[rev-vdW-DF2] tetragonal Zr2Ag (space group I4/mmm): unit cell dimension a = 3.236 Å, length of lattice vector c = 12.029 Å [observed: a = 3.246, c = 12.004 Å (MoSi2 type)]